r2SCAN + spin-orbit coupling predicts that HgP2 [R3m] has a valence-band spin splitting of 12 meV, a spin splitting of the conduction band of 0.00 meV and a spin-splitting parameter α of the conduction band of 0.07 eV Å.
r2SCAN + spin-orbit coupling gives Li6BeZrF12 [I41/amd] a valence-band spin splitting of 0.00 meV, a k-linear spin-splitting coefficient of the valence band of 0.00 eV Å, a spin splitting of the conduction band of 0.00 meV and a spin-splitting parameter α of the conduction band of 0.00 eV Å.
r2SCAN + spin-orbit coupling predicts that Ag2Cl6KRh [R-3] has a valence-band spin splitting of 0.00 meV, a k-linear spin-splitting coefficient of the valence band of 0.00 eV Å, a spin splitting of the conduction band of 0.00 meV and a spin-splitting parameter α of the conduction band of 0.00 eV Å.
r2SCAN + spin-orbit coupling gives CaNb2O6 [C2/m] a valence-band spin splitting of 0.00 meV, a k-linear spin-splitting coefficient of the valence band of 0.00 eV Å, a spin splitting of the conduction band of 0.00 meV and a spin-splitting parameter α of the conduction band of 0.00 eV Å.
r2SCAN + spin-orbit coupling predicts that Ca2CeN4Th [P2/m] has a valence-band spin splitting of 0.00 meV, a k-linear spin-splitting coefficient of the valence band of 0.00 eV Å, a spin splitting of the conduction band of 0.00 meV and a spin-splitting parameter α of the conduction band of 0.00 eV Å.
r2SCAN + spin-orbit coupling gives N6Rb2Re2Th [C2/m] a valence-band spin splitting of 0.00 meV, a k-linear spin-splitting coefficient of the valence band of 0.00 eV Å, a spin splitting of the conduction band of 0.00 meV and a spin-splitting parameter α of the conduction band of 0.00 eV Å.
r2SCAN + spin-orbit coupling gives O4Y2 [C2/m] a valence-band spin splitting of 0.00 meV, a k-linear spin-splitting coefficient of the valence band of 0.00 eV Å, a spin splitting of the conduction band of 0.00 meV and a spin-splitting parameter α of the conduction band of 0.00 eV Å.
r2SCAN + spin-orbit coupling predicts that C10H12ClNO2 [P-1] has a valence-band spin splitting of 0.00 meV, a k-linear spin-splitting coefficient of the valence band of 0.00 eV Å, a spin splitting of the conduction band of 0.00 meV and a spin-splitting parameter α of the conduction band of 0.00 eV Å.
r2SCAN + spin-orbit coupling predicts that CK3O7PSr [P21/m] has a valence-band spin splitting of 0.00 meV, a k-linear spin-splitting coefficient of the valence band of 0.00 eV Å, a spin splitting of the conduction band of 0.00 meV and a spin-splitting parameter α of the conduction band of 0.00 eV Å.
r2SCAN + spin-orbit coupling gives Ag2HfTe3 [P21/m] a valence-band spin splitting of 0.00 meV, a k-linear spin-splitting coefficient of the valence band of 0.00 eV Å, a spin splitting of the conduction band of 0.00 meV and a spin-splitting parameter α of the conduction band of 0.00 eV Å.
r2SCAN + spin-orbit coupling gives C3H5ClN2O [P21/c] a valence-band spin splitting of 0.00 meV, a k-linear spin-splitting coefficient of the valence band of 0.00 eV Å, a spin splitting of the conduction band of 0.00 meV and a spin-splitting parameter α of the conduction band of 0.00 eV Å.
r2SCAN + spin-orbit coupling predicts that skutterudite Sn3Ir2Te3 [R-3] has a valence-band spin splitting of 0.00 meV, a k-linear spin-splitting coefficient of the valence band of 0.00 eV Å, a spin splitting of the conduction band of 0.00 meV and a spin-splitting parameter α of the conduction band of 0.00 eV Å.
r2SCAN + spin-orbit coupling gives ClHg3O4P [P213] a valence-band spin splitting of 4 meV and a spin splitting of the conduction band of 5 meV.
r2SCAN + spin-orbit coupling gives K2Mg(SO4)2·2H2O [P-1] a valence-band spin splitting of 0.00 meV, a k-linear spin-splitting coefficient of the valence band of 0.00 eV Å, a spin splitting of the conduction band of 0.00 meV and a spin-splitting parameter α of the conduction band of 0.00 eV Å.
r2SCAN + spin-orbit coupling gives Br8La2Sn [C2/m] a valence-band spin splitting of 0.00 meV, a k-linear spin-splitting coefficient of the valence band of 0.00 eV Å, a spin splitting of the conduction band of 0.00 meV and a spin-splitting parameter α of the conduction band of 0.00 eV Å.
r2SCAN + spin-orbit coupling predicts that MgSe [Pmmn] has a valence-band spin splitting of 0.00 meV, a k-linear spin-splitting coefficient of the valence band of 0.00 eV Å, a spin splitting of the conduction band of 0.00 meV and a spin-splitting parameter α of the conduction band of 0.00 eV Å.
r2SCAN + spin-orbit coupling predicts that C8H4O4Sn [C2] has a valence-band spin splitting of 3 meV and a spin splitting of the conduction band of 0.00 meV.
r2SCAN + spin-orbit coupling gives Cl5Cs3I2Sr2 [I4/mmm] a valence-band spin splitting of 0.00 meV, a k-linear spin-splitting coefficient of the valence band of 0.00 eV Å, a spin splitting of the conduction band of 0.00 meV and a spin-splitting parameter α of the conduction band of 0.00 eV Å.
r2SCAN + spin-orbit coupling predicts that AtLa2NO [C2/m] has a valence-band spin splitting of 0.00 meV, a k-linear spin-splitting coefficient of the valence band of 0.00 eV Å, a spin splitting of the conduction band of 0.00 meV and a spin-splitting parameter α of the conduction band of 0.00 eV Å.
r2SCAN + spin-orbit coupling predicts that Ra2ZnSb2 [Ibam] has a valence-band spin splitting of 0.00 meV, a k-linear spin-splitting coefficient of the valence band of 0.00 eV Å, a spin splitting of the conduction band of 0.00 meV and a spin-splitting parameter α of the conduction band of 0.00 eV Å.
r2SCAN + spin-orbit coupling predicts that Ca2S4Si [P21/m] has a valence-band spin splitting of 0.00 meV, a k-linear spin-splitting coefficient of the valence band of 0.00 eV Å, a spin splitting of the conduction band of 0.00 meV and a spin-splitting parameter α of the conduction band of 0.00 eV Å.
r2SCAN + spin-orbit coupling gives MgNb2O9Ra3 [P-3m1] a valence-band spin splitting of 0.00 meV, a k-linear spin-splitting coefficient of the valence band of 0.00 eV Å, a spin splitting of the conduction band of 0.00 meV and a spin-splitting parameter α of the conduction band of 0.00 eV Å.
r2SCAN + spin-orbit coupling gives AuBaLaTe3 [Cmcm] a valence-band spin splitting of 0.00 meV, a k-linear spin-splitting coefficient of the valence band of 0.00 eV Å, a spin splitting of the conduction band of 0.00 meV and a spin-splitting parameter α of the conduction band of 0.00 eV Å.
r2SCAN + spin-orbit coupling predicts that C14H10F2N2O2 [P21/c] has a valence-band spin splitting of 0.00 meV, a k-linear spin-splitting coefficient of the valence band of 0.00 eV Å, a spin splitting of the conduction band of 0.00 meV and a spin-splitting parameter α of the conduction band of 0.00 eV Å.
r2SCAN + spin-orbit coupling gives Cs2NaCaCl5 [Cmc21] a valence-band spin splitting of 0.00 meV and a spin splitting of the conduction band of 0.00 meV.
r2SCAN + spin-orbit coupling predicts that C4H3Br3N2 [P-1] has a valence-band spin splitting of 0.00 meV, a k-linear spin-splitting coefficient of the valence band of 0.00 eV Å, a spin splitting of the conduction band of 0.00 meV and a spin-splitting parameter α of the conduction band of 0.00 eV Å.
r2SCAN + spin-orbit coupling predicts that AcMgO6Re [P312] has a valence-band spin splitting of 170 meV, a spin splitting of the conduction band of 4 meV and a spin-splitting parameter α of the conduction band of 0.10 eV Å.
r2SCAN + spin-orbit coupling gives P7Sr [P21/c] a valence-band spin splitting of 0.00 meV, a k-linear spin-splitting coefficient of the valence band of 0.00 eV Å, a spin splitting of the conduction band of 0.00 meV and a spin-splitting parameter α of the conduction band of 0.00 eV Å.
r2SCAN + spin-orbit coupling gives orthorhombic antiperovskite Ba3OSi a valence-band spin splitting of 0.00 meV, a k-linear spin-splitting coefficient of the valence band of 0.00 eV Å, a spin splitting of the conduction band of 0.00 meV and a spin-splitting parameter α of the conduction band of 0.00 eV Å.
r2SCAN + spin-orbit coupling gives C19H17NS2 [P-1] a valence-band spin splitting of 0.00 meV, a k-linear spin-splitting coefficient of the valence band of 0.00 eV Å, a spin splitting of the conduction band of 0.00 meV and a spin-splitting parameter α of the conduction band of 0.00 eV Å.
r2SCAN + spin-orbit coupling gives TiSnO4 [I41md] a valence-band spin splitting of 0.00 meV and a spin splitting of the conduction band of 0.00 meV.
r2SCAN + spin-orbit coupling gives AuS2Sb [R-3m] a valence-band spin splitting of 0.00 meV, a k-linear spin-splitting coefficient of the valence band of 0.00 eV Å, a spin splitting of the conduction band of 0.00 meV and a spin-splitting parameter α of the conduction band of 0.00 eV Å.